Calculated properties

With HSE06-D3(BJ)//r2SCAN+rVV10, we obtain for an inhibitor layer of hexafluoroacetylacetone (enol) (bound by Hhfac + OH* → C5HO2F6* + H2O) on amorphous HfO2 with 6.7 OH per nm² (1.19 nm² cell) (remark: r2SCAN+rVV10 missed its lab check on layers' densities and losses; one patch of a glass that a learned potential made) a saturation coverage (until sites run out or further molecules gain over 0.8 eV less than the first) of 2.5 molecules per nm².

With transition-state theory on r2SCAN+rVV10, we obtain for bis(acetylacetonato)dicarbonylruthenium adsorbed on a full inhibitor layer of aniline (bound by aniline → C6H6N* + ½ H2; 5.4 per nm²) on clean Cu(111) surface (1.48 nm² cell, gas at 10 Pa) (remark: not checked against measurements; with estimated vibrations) a log10 of the equilibrium fractional coverage by the intact molecule, ignoring reactions (250 °C) of -10.6.

Calculations on the reaction MoOCl4 → MoCl4* + O* on clean Ru(10-10) surface (0.92 nm² cell, gas at 10 Pa) with transition-state theory on r2SCAN+rVV10 (remark: this method missed its lab check on sticking probabilities; a bond of the adsorbed molecule is much longer than in the gas; a higher saddle may lie on the way; r2SCAN+rVV10's magnetism here may be an artefact; the product can fall back, so it assumes a further step that takes 1 s; with estimated vibrations) yield a log10 of the net rate per site in s⁻¹, ignoring competing reactions (150 °C) of 4.2, a log10 of the net rate per site in s⁻¹, ignoring competing reactions (250 °C) of 4.1, a log10 of the net rate per site in s⁻¹, ignoring competing reactions (350 °C) of 3.9 and a log10 of the net rate per site in s⁻¹, ignoring competing reactions (450 °C) of 3.5.

Calculations on the reaction [C9H15N2]* + Ru(tmm)(CO)3 → [C9H15N2]Ru(tmm)(CO)2* + CO (Ru(tmm)(CO)3 = tricarbonyl(trimethylenemethane)ruthenium) at a full inhibitor layer of 1,3-diisopropylimidazol-2-ylidene (bound by IiPr → C9H15N2* + ½ H2; 1.7 per nm²), less one molecule per cell, on TiN(100) (clean surface) (1.78 nm² cell) with rev-vdW-DF2//r2SCAN+rVV10 (remark: not checked against measurements; a lower path may exist; from a constrained structure, not a true saddle; other bonds change too; the true top may be higher) yield a transition-state energy (relative to the separated reactants) of 1.94 eV and an activation barrier (from the adsorbed state) of 2.92 eV.

With rev-vdW-DF2//r2SCAN+rVV10, we obtain for the reaction HfCl4 → HfCl3* + Cl* at a full inhibitor layer of acetic acid (bound by AcOH → C2H3O2* + ½ H2; 5.2 per nm²) on clean c-TaN(100), distorted (1.54 nm² cell) (remark: not checked against measurements; the ideal slab's distortion is peculiar to this cell) a transition-state energy (relative to the separated reactants) of 1.74 eV and a reaction energy (from the separated reactants to the adsorbed products) of 1.65 eV.

With rev-vdW-DF2//r2SCAN+rVV10, we obtain for the reaction O-H* + TiBr4 → O-TiBr3* + HBr at a full inhibitor layer of (dimethylamino)trimethylsilane (bound by SiMe3(NMe2) + H* → SiC3H9* + C2H7N; 2.8 per nm²), less one molecule per cell, on amorphous SiO2 film surface with an areal OH density of 4.1/nm² (1.45 nm² cell) (remark: not checked against measurements; one patch of a glass that a learned potential made; the slab has a lower form) a transition-state energy (relative to the separated reactants) of 0.40 eV, an activation barrier (from the adsorbed state) of 0.84 eV, a shift of the transition-state energy by the inhibitor (inhibited less uninhibited surface, each at its best site) of 0.50 eV, a reaction energy (from the separated reactants to the adsorbed products) of -0.01 eV and a reaction energy (from the separated reactants to the separated products) of 0.28 eV.

With transition-state theory on ωB97M-V//r2SCAN+rVV10, we obtain for the reaction Ru(C5H5)* + H2 → RuH(C5H5)* + H* (with that H on an atom that held the fragment) on amorphous Al2O3 with 7.2 OH per nm² after RuCp2 chemisorption by O-H* + RuCp2 → O-Ru(C5H5)* + CpH (1.11 nm² cell, gas at 10 Pa) (remark: not checked against measurements; a bond of the adsorbed molecule is much longer than in the gas; one patch of a glass that a learned potential made; the slab has a lower form) a Arrhenius activation energy of the reaction from the adsorbed state (250 °C) of 1.06 eV, a log10 of the rate constant of the reaction from the adsorbed state in s⁻¹ (250 °C) of 3.0 and a log10 of the forward rate per site in s⁻¹, ignoring the reverse reaction (250 °C) of -6.5.

With r2SCAN+rVV10, we obtain for MoCl5 adsorbed on a full inhibitor layer of acetone (bound by acetone → C3H5O* + ½ H2; 4.7 per nm²), less one molecule per cell, on clean W(110) surface (1.48 nm² cell) (remark: the inhibitors move aside, over an unknown barrier) a shortest distance from the molecule's Cl to the surface's W of 2.40 Å, a shortest distance from the molecule's Mo to the surface's W of 2.81 Å, a height of the precursor's Mo above the undisturbed layer's top heavy atom of -0.8 Å and a net Bader charge of the adsorbed molecule of -1.51 e.

Calculations on the reaction N-H* + Ru(tmm)(CO)3 → N-Ru(CO)3(tmm·H)* (Ru(tmm)(CO)3 = tricarbonyl(trimethylenemethane)ruthenium) at a full inhibitor layer of octylphosphonic acid (bound by OctPO3H2 + NH2* → PC8H18O3* + NH3; 4.3 per nm²), less one molecule per cell, on amorphous Si3N4 with 4.3 NH2 and 4.3 NH per 100 Å² of surface (1.16 nm² cell, gas at 10 Pa) with transition-state theory on rev-vdW-DF2//r2SCAN+rVV10 (remark: not checked against measurements; a lower path may exist; energies may be too low, as the slab itself rearranged; from a constrained structure, not a true saddle; its edge-sharing tetrahedra may be unusually reactive; one patch of a glass that a learned potential made; the final products' energy is unknown; the reference layer relaxed to a lower form; the slab has a lower form; with estimated vibrations) yield a log10 of the net rate per site in s⁻¹, ignoring competing reactions (150 °C) of -64.3, a log10 of the net rate per site in s⁻¹, ignoring competing reactions (250 °C) of -52.1 and a log10 of the net rate per site in s⁻¹, ignoring competing reactions (350 °C) of -43.8.

With ωB97M-V//r2SCAN+rVV10, we obtain for the reaction Si-H* + Ru(tmm)(CO)3 → Si-Ru(CO)3(tmm·H)* (Ru(tmm)(CO)3 = tricarbonyl(trimethylenemethane)ruthenium) on 2×1-reconstructed Si(100) with both atoms of each dimer terminated by one H apiece (1.18 nm² cell) (remark: not checked against measurements) a reaction energy (from the separated reactants to the adsorbed products, with the surface annealed) of -1.71 eV.

With transition-state theory on HSE06-D3(BJ)//r2SCAN+rVV10, we obtain for the reaction [C6H6N]* + MoCl5 → Cl* + [C6H6N]MoCl4* at a full inhibitor layer of aniline (bound by aniline + OH* → C6H6N* + H2O; 3.9 per nm²) on amorphous Ta2O5 with 4.7 OH per nm² (1.27 nm² cell, gas at 10 Pa) (remark: not checked against measurements; from a constrained structure, not a true saddle; its electronic state is in doubt; one patch of a glass that a learned potential made; the adsorbed precursor is ionized, so this holds only at about one per cell; the slab has a lower form; the top may be a constrained point on the way into the layer; the top of the way in, as none of the reaction's own was located; with estimated vibrations) a log10 of the forward rate per site in s⁻¹, ignoring the reverse reaction (400 °C) of 2.0.

Calculations on the reaction Si(nPr)(OMe)3 → Si(nPr)(OMe)2* + OMe* (Si(nPr)(OMe)3 = trimethoxy(propyl)silane) on clean Co(0001) surface (1.47 nm² cell, gas at 10 Pa) with transition-state theory on rev-vdW-DF2//r2SCAN+rVV10 (remark: this method missed its lab check on sticking probabilities; a higher saddle may lie on the way; a lower path may exist; the product can fall back, so it assumes a further step that takes 1 s) yield a log10 of the net rate per site in s⁻¹, ignoring competing reactions (150 °C) of -2.1, a log10 of the net rate per site in s⁻¹, ignoring competing reactions (250 °C) of -4.8, a log10 of the net rate per site in s⁻¹, ignoring competing reactions (350 °C) of -6.6 and a log10 of the net rate per site in s⁻¹, ignoring competing reactions (450 °C) of -7.8.

With transition-state theory on ωB97M-V//r2SCAN+rVV10, we obtain for the reaction C6H6N* + H* → aniline at a full inhibitor layer of aniline (bound by aniline + OH* → C6H6N* + H2O; 3.3 per nm²) on hexagonal La2O3(0001) surface with a hydroxyl density of 10.0 OH/nm² (1.20 nm² cell) (remark: r2SCAN+rVV10 missed its lab check on layers' densities and losses; other bonds change too; the loss may only thin the layer; the slab has a lower form; the surface has many forms, and lower ones may exist) a log10 of the net rate per site in s⁻¹, ignoring competing reactions (150 °C) of -1.3, a log10 of the net rate per site in s⁻¹, ignoring competing reactions (250 °C) of 2.5, a log10 of the net rate per site in s⁻¹, ignoring competing reactions (350 °C) of 5.0 and a log10 of the net rate per site in s⁻¹, ignoring competing reactions (450 °C) of 6.7.

Calculations on MoCl5 adsorbed on a full inhibitor layer of (dimethylamino)trimethylsilane (bound by SiMe3(NMe2) → SiC5H14N* + ½ H2; 2.0 per nm²), less one molecule per cell, on clean Rh(111) surface (0.99 nm² cell) with rev-vdW-DF2//r2SCAN+rVV10 (remark: not checked against measurements; its electronic state is in doubt; r2SCAN+rVV10's magnetism here may be an artefact) yield a molecular adsorption energy (negative if bound) of -3.83 eV.

With optB88-vdW//r2SCAN+rVV10, we obtain for MoCl5 adsorbed on a full inhibitor layer of butylphosphonic acid (bound by BuPO3H2 → PC4H10O3* + H*; 2.8 per nm²), less one molecule per cell, on wurtzite CoO(0001) with 5.7 bridging OH per nm² (a model of native cobalt oxide) (1.40 nm² cell) (remark: not checked against measurements; includes a rearrangement of the surface; its electronic state is in doubt; this method nearly closes the oxide's gap) a molecular adsorption energy (negative if bound) of -2.03 eV.

Calculations on bis(ethylcyclopentadienyl)ruthenium adsorbed on Mo(110) + (2×1)-O(3-fold hollow) at θ = 1/2 (1.12 nm² cell) with r2SCAN+rVV10 yield a shortest distance from the molecule's H to the surface's Mo of 2.68 Å and a net Bader charge of the adsorbed molecule of 0.08 e.

Calculations on MoO2Cl2 adsorbed on bare WC(0001) with an outermost W layer (0.88 nm² cell, gas at 10 Pa) with transition-state theory on optB88-vdW//r2SCAN+rVV10 (remark: not checked against measurements; a bond of the adsorbed molecule is much longer than in the gas; a lower, reacted state exists; a structure isn't fully relaxed) yield a log10 of the equilibrium fractional coverage by the intact molecule, ignoring reactions (250 °C) of 0.0.

With transition-state theory on ωB97M-V//r2SCAN+rVV10, we obtain for the reaction O-H* + Zr(NMe2)4 → O-Zr(NMe2)3* + HNMe2 (Zr(NMe2)4 = tetrakis(dimethylamido)zirconium) at a full inhibitor layer of butanethiol (bound by BuSH + OH* → C4H9S* + H2O; 3.0 per nm²), less one molecule per cell, on hydroxylated m-ZrO2(-111) with 4.5 × 10¹⁴ bridging OH/cm² (1.33 nm² cell, gas at 10 Pa) (remark: not checked against measurements; other bonds change too; with estimated vibrations) a log10 of the rate constant of desorption of the gaseous product in s⁻¹ (250 °C) of 11.8.

With transition-state theory on r2SCAN+rVV10, we obtain for the reaction Ge-H* + Ru(EtCp)2 → Ge-Ru(EtCp)* + EtCpH (Ru(EtCp)2 = bis(ethylcyclopentadienyl)ruthenium) at a full inhibitor layer of (dimethylamino)trimethylsilane (bound by SiMe3(NMe2) + H* → SiC3H9* + C2H7N; 3.3 per nm²), less one molecule per cell, on OH/H-terminated Si0.5Ge0.5(100) (Si-OH and Ge-H on every dimer, alternating from side to side along the row) (1.22 nm² cell, gas at 10 Pa) (remark: not checked against measurements; a higher saddle may lie on the way; from a constrained structure, not a true saddle; one random arrangement of the alloy; the separated products may be too high; with estimated vibrations) a log10 of the net rate per site in s⁻¹, ignoring competing reactions (150 °C) of -35.2, a log10 of the net rate per site in s⁻¹, ignoring competing reactions (250 °C) of -28.7 and a log10 of the net rate per site in s⁻¹, ignoring competing reactions (350 °C) of -24.2.

With transition-state theory on rev-vdW-DF2//r2SCAN+rVV10, we obtain for the reaction O-H* + HfCl4 → O-HfCl3* + HCl at a full inhibitor layer of pyridine (bound by pyridine → C5H4N* + H*; 2.0 per nm²), less one molecule per cell, on native oxide of molybdenum, modeled as amorphous MoO3 with 4.1 OH per nm² (1.46 nm² cell, gas at 10 Pa) (remark: not checked against measurements; a structure isn't fully relaxed; one patch of a glass that a learned potential made; with estimated vibrations) a Arrhenius activation energy of desorption of the gaseous product (250 °C) of 0.44 eV and a log10 of the rate constant of desorption of the gaseous product in s⁻¹ (250 °C) of 11.3.